Task: estimate the B3LYP-D4/C-PCM result for the intermediate in aqueous Br2 oxidation of the Al-P bond in the Al(OH)2(H2O)-PH2 AlP cluster model (3 further explicit waters, etchant at 1 mol/L, multistep oxidation; at this point: with the bond whole and no new group other than water on the metal after the oxidant has split).
Answer: r(Al–P_leaving) 2.569 Å

Task: estimate the B3LYP-D4/C-PCM result for TS2 (Al(OH)2(H2O)-PH2 + HF, Al–P cleavage, AlP cluster model, aq.) (3 further explicit waters, etchant at 1 mol/L, a path on which the metal first binds the new group; at this point: H transfer).
Answer: r(Al–P_leaving) 2.390 Å and magnitude of the imaginary wavenumber 1175 1/cm